Calculated properties

C2H4N2S2 in P21/c, at 1 GPa / HSE06+D3(BJ) (remark: without LO-TO splitting) / ω_max(Γ) 3264 cm^-1